Computed values

[DFT-PBEsol] BaAlSnH in P3m1, trigonal, neutral point defect V(Sn), 36-atom cell (remark: doubtful): total spin moment m_s of the cell = 0.500 Bohr magnetons, maximum local spin moment = 0.010 Bohr magnetons
[TM] Ba₂RuFeO₆ in Fm3̄m, cubic, point defect S(O), 1 in 24 (remark: not the ground state; doubtful: the cells may be in different spin or electronic states, so their differences needn't come from the stated change): total spin moment m_s of the cell = 27.51 Bohr magnetons
[TASK] SiO₂ in P6₃22, hexagonal, point defect H(O) (site 1 of 2), 1 in 24: total spin moment m_s of the cell = 1.004 Bohr magnetons, maximum local spin moment = 0.241 Bohr magnetons
[mTASK] SrHgO2 in R-3m, neutral Hg vacancy, 28-atom cell: total spin moment m_s of the cell = 2 Bohr magnetons, maximum local spin moment = 0.772 Bohr magnetons
[DSH] NaBeP in P6̄m2, hexagonal, point defect Al(Be), 12.5% Al (remark: doubtful): total spin moment m_s of the cell = 0.500 Bohr magnetons, maximum local spin moment = 0.020 Bohr magnetons
[DFT-r2SCAN] K₄Na₂AsBi in P6̄m2, hexagonal, point defect Se(As), 1 in 4 (remark: doubtful): total spin moment m_s of the cell = 0.498 Bohr magnetons, maximum local spin moment = 0.015 Bohr magnetons
[vdW-DF-cx] pyrite-type MgO₂, point defect B(O), 6.25% B: total spin moment m_s of the cell = 1 Bohr magnetons, maximum local spin moment = 0.127 Bohr magnetons
[r2SCAN+D3(BJ)] Ge₂S₃Se in Cm, monoclinic, point defect I(Se), 16.7% I: total spin moment m_s of the cell = 1 Bohr magnetons, maximum local spin moment = 0.124 Bohr magnetons
[DFT-PBEsol] cubic perovskite TlMnCl3 in Pm-3m, neutral Tl vacancy, 30-atom cell (remark: doubtful): total spin moment m_s of the cell = 0.003 Bohr magnetons, maximum local spin moment = 4.230 Bohr magnetons
[r2SCAN+rVV10] LiBaP in P6̄m2, hexagonal, point defect Sc(Ba), 1 in 8: total spin moment m_s of the cell = 1 Bohr magnetons, maximum local spin moment = 0.445 Bohr magnetons
[DFT-PBEsol] CsSrN9 in C2/c, S substituting for N (site 2 of 5), 1 in 36: total spin moment m_s of the cell = 1 Bohr magnetons, maximum local spin moment = 0.190 Bohr magnetons
[TASK] Na₅NpO₆ in C2/m, monoclinic, neutral point defect V(Na) (site 2 of 3), 36-atom cell: total spin moment m_s of the cell = 0.991 Bohr magnetons, maximum local spin moment = 0.096 Bohr magnetons
[DD-r2SCANH] CuSeO₄ in C2/c, monoclinic, point defect Nb(Se), 1 in 6: total spin moment m_s of the cell = 5 Bohr magnetons, maximum local spin moment = 0.804 Bohr magnetons
[r2SCAN+rVV10] wurtz-stannite Cu₂CdSiS₄, point defect Mn(Si), 1 in 4: total spin moment m_s of the cell = 3 Bohr magnetons, maximum local spin moment = 3.635 Bohr magnetons
[DFT-PBEsol] Sr₂B₂S₅ in P1, triclinic, neutral point defect V(Sr) (10-fold site), 36-atom cell: total spin moment m_s of the cell = 1.978 Bohr magnetons, maximum local spin moment = 0.138 Bohr magnetons
[r2SCAN+rVV10] WCl₄ in C2/m, monoclinic, neutral point defect V(W), 40-atom cell: total spin moment m_s of the cell = 0.000 Bohr magnetons
[DFT-r2SCAN] BiGaSe3 in P-1, neutral Ga vacancy, 30-atom cell (remark: doubtful): total spin moment m_s of the cell = 0.997 Bohr magnetons
[CAM-B3LYP] HfTi₃O₈ in Immm, orthorhombic, point defect F(O) (site 2 of 3), 1 in 32: total spin moment m_s of the cell = 1 Bohr magnetons, maximum local spin moment = 0.376 Bohr magnetons
[DFT-r2SCAN] NH4At in P-43m, O substituting for N, 1 in 8 (remark: doubtful): total spin moment m_s of the cell = 0.481 Bohr magnetons, maximum local spin moment = 0.032 Bohr magnetons
[r2SCAN+rVV10] NiC2N2S2 in C2/m, Fe substituting for Ni, 1 in 4 (remark: doubtful): total spin moment m_s of the cell = 10 Bohr magnetons, maximum local spin moment = 3.273 Bohr magnetons
[MS-PBEl] PtN2 in Pa-3, Ge substituting for N, 1 in 16 (remark: doubtful: the moment doesn't fit the electron count, so bands are partly filled on this k-mesh): total spin moment m_s of the cell = 0.533 Bohr magnetons, maximum local spin moment = 0.173 Bohr magnetons
[DFT-r2SCAN] Ba₂MgB₂O₆ in R3̄m, rhombohedral, point defect Si(B), 25% Si: total spin moment m_s of the cell = 1 Bohr magnetons, maximum local spin moment = 0.179 Bohr magnetons
[DFT-PBEsol] WZ InP, point defect Na(In), 1 in 18 (remark: doubtful: the moment doesn't fit the electron count, so bands are partly filled on this k-mesh): total spin moment m_s of the cell = 0.750 Bohr magnetons, maximum local spin moment = 0.123 Bohr magnetons
[LAK] Bi₂InFeO₆ in R3, rhombohedral, neutral point defect V(Bi) (site 1 of 2), 30-atom cell: total spin moment m_s of the cell = 12 Bohr magnetons, maximum local spin moment = 4.098 Bohr magnetons
[HLE16] AgC₄N₃ in Ima2, orthorhombic, point defect Rh(Ag), 16.7% Rh: total spin moment m_s of the cell = 2 Bohr magnetons, maximum local spin moment = 1.668 Bohr magnetons
[optB88-vdW] Cs2ZrCl6 in Fm-3m, neutral Cs vacancy, 36-atom cell (remark: doubtful: the moment doesn't fit the electron count, so bands are partly filled on this k-mesh): total spin moment m_s of the cell = 0.529 Bohr magnetons, maximum local spin moment = 0.024 Bohr magnetons
[DFT (LDA)] Sr₂SnO₄ in P4₂/ncm, tetragonal, point defect Fe(Sn), 1 in 4: total spin moment m_s of the cell = 3.9 Bohr magnetons, maximum local spin moment = 3.042 Bohr magnetons
[DFT-r2SCAN] Ba₂AuInO₄ in P4/mmm, tetragonal, point defect Cd(In), 1 in 4 (remark: doubtful: the moment doesn't fit the electron count, so bands are partly filled on this k-mesh): total spin moment m_s of the cell = 0.778 Bohr magnetons, maximum local spin moment = 0.074 Bohr magnetons
[HLE16] BaTi₂HfO₆ in Pmn2₁, orthorhombic, point defect Y(Ba), 1 in 4: total spin moment m_s of the cell = 9.001 Bohr magnetons, maximum local spin moment = 1.165 Bohr magnetons
[DFT-PBEsol] ZnN6 in C2, C substituting for N (site 6 of 8), 2.08% C: total spin moment m_s of the cell = 1 Bohr magnetons, maximum local spin moment = 0.301 Bohr magnetons
[rev-vdW-DF2] CdSnSiO₅ in C2/c, monoclinic, neutral point defect V(Cd), 48-atom cell: total spin moment m_s of the cell = 2 Bohr magnetons, maximum local spin moment = 0.615 Bohr magnetons
[DD-RSH-CAM] chalcopyrite MgSiP₂ in I4̄2d, tetragonal, point defect Y(Mg), 1 in 10 (remark: doubtful): total spin moment m_s of the cell = 0.000 Bohr magnetons, maximum local spin moment = 0.000 Bohr magnetons